First-principles data

* Ca24CuMg7O32 in Fmmm: PBE0 (remark: the magnetic order is undecided) max. atomic moment 0.74 Bohr magnetons, saturation magnetisation μ_0M_s 0.01 T
* sodium vanadium selenide Na$_{3}$VSe$_{4}$ in I$\bar{4}$2m, tetragonal: r2SCAN+rVV10 theoretical E$_{g}$ 1.5 eV
* CuGaCl4 in P-43n: HSE06 enthalpy of formation -1.1 eV per atom
* rubidium niobium telluride RbNbTe$_{2}$ in P6$_{3}$/mmc, hexagonal: r2SCAN+rVV10 enthalpy of formation -0.8 eV per atom
* vanadium nitride V$_{12}$N$_{13}$ in P$\bar{6}$m2, hexagonal: r²SCAN enthalpy of formation -1.2 eV per atom
* ordered W$_{0.75}$Mo$_{0.25}$Se$_{2}$ in P$\bar{6}$m2, hexagonal: HSE06+D3 V/N 19 Å^3/atom
* Ca$_{2}$ZnSn intermetallic in Fm$\bar{3}$m, cubic: r²SCAN enthalpy of formation -0.6 eV per atom
* Ta2S3 in P21/m: r²SCAN V/N 18 Å^3/atom
* calcium tantalum oxide CaTa$_{2}$O$_{4}$ in Pmm2, orthorhombic, (010) surface plane: r²SCAN valence band maximum below the vacuum level 2.2 eV
* tau-Ti$_{3}$Ni$_{20}$B$_{6}$, (311) surface plane, spin polarisation off: r²SCAN surface energy γ 2.7 J m⁻²
* BaGdFe$_{3}$B$_{3}$F in P4/nmm, tetragonal: r²SCAN Wulff-averaged surface energy 1.23 J m⁻², elongation of the Wulff shape 1
* CsCe12O24 in R-3: r²SCAN enthalpy of formation -3.5 eV per atom
* PrCu16Zn7AlGe7S32 in Cm: B3LYP V/N 20 Å^3/atom
* cesium lithium copper telluride Cs$_{2}$LiCuTe$_{2}$ in Pccm, orthorhombic: HSE06+D3 theoretical direct gap E$_{g}$^dir 2.10 eV, theoretical SOC-corrected band gap 1.76 eV, crystal density 5.37 g cm⁻³, energy above the convex hull of competing phases 30 meV per atom
* lanthanum rhenium oxide La$_{6}$ReO$_{12}$ in R$\bar{3}$, rhombohedral: r²SCAN (remark: the magnetic order is undecided) max. atomic moment 0.45 Bohr magnetons, saturation magnetisation μ_0M_s 0.04 T, energetic preference for ferromagnetism over the lowest-lying alternative ordering 0.0 meV per magnetic atom
* Ba$_{3}$GeO$_{5}$ in I4/mcm, tetragonal: r²SCAN crystal density 6.02 g cm⁻³, energy above the convex hull of competing phases -9 meV per atom, atomization energy per atom 5.42 eV per atom [experimental value: Ba3GeO5 (tetragonal): density 5.79 g/cm³]
* scandium tantalum rhenium nitride Sc$_{6}$Ta$_{5}$Re$_{3}$N$_{16}$ in Amm2, orthorhombic: PBEsol V/N 11 Å^3/atom
* potassium sodium aluminum oxide KNa$_{10}$Al$_{11}$O$_{22}$ in Cm, monoclinic, (130) surface plane: r²SCAN (remark: may be polar) surface energy γ 1.4 J m⁻²
* Zr$_{3}$Ru$_{3}$SiP$_{2}$ in P$\bar{6}$2m, hexagonal, (11$\bar{2}$1) surface plane: r²SCAN surface energy γ 1.9 J m⁻²
* Sc$_{2}$TaC$_{2}$N in P$\bar{3}$m1, trigonal: r²SCAN V/N 12 Å^3/atom
* europium uranium sulfide EuUS$_{2}$ in P4/nmm, tetragonal: r²SCAN enthalpy of formation -2.1 eV per atom
* MgCuZn intermetallic in Imma, orthorhombic, (110) surface plane: r²SCAN surface energy γ 1.4 J m⁻²
* Cd4SeS3 in Pmn21: r²SCAN bulk elastic modulus 58 GPa
* YTaO$_{4}$ (yttrium tantalate) in I4$_{1}$/amd, tetragonal: r²SCAN bulk elastic modulus 138 GPa
* ordered W$_{0.5}$Mo$_{0.5}$Se$_{2}$ in Ama2, orthorhombic: r2SCAN+rVV10 energy barrier for interlayer sliding 0.21 meV/Å², energy barrier for interlayer sliding at the more resistant gap if two exist 0.21 meV/Å²
* calcium lead fluoride Ca$_{2}$PbF$_{6}$ in P$\bar{6}$, hexagonal: HSE06 theoretical direct gap E$_{g}$^dir 5.14 eV
* Hf$_{2}$N$_{2}$Po in P2$_{1}$/m, monoclinic: r²SCAN (remark: another defect is cheaper) energy cost of the most favourable interchange of two atoms of different species 10.04 eV
* mercury indium tin sulfide HgIn$_{2}$SnS$_{6}$ in I4$_{1}$/amd, tetragonal: r2SCAN+rVV10 bulk elastic modulus 58 GPa
* Ni$_{9}$Pt$_{4}$SiTe$_{25}$ in P3, trigonal, (0001) surface plane: the study of adsorption in HSE06 (starting from r2SCAN's structures) HSE06 adsorption energy of H -0.59 eV, HSE06 adsorption energy of S -0.35 eV, HSE06 adsorption energy of H relative to that of S -0.24 eV
* BiSbO$_{4}$(OH)$_{2}$ in P1, triclinic: r2SCAN+D4 V/N 12 Å^3/atom
* bismuth nickel oxide Bi$_{2}$NiO$_{4}$ in P4/ncc, tetragonal, (112) surface plane, spin polarisation off: r²SCAN surface energy γ 0.7 J m⁻²
* Co$_{2}$MoAl intermetallic in Fm$\bar{3}$m, cubic, (211) surface plane: r²SCAN surface energy γ 2.8 J m⁻²